First-principles data

PBEsol+D3(BJ) predicts that GaAl3As2BiSb in Cm has a mixing energy relative to GaAl3As2Sb2 and GaAl3As2Bi2 in the Cm structure of 2.280 meV/atom.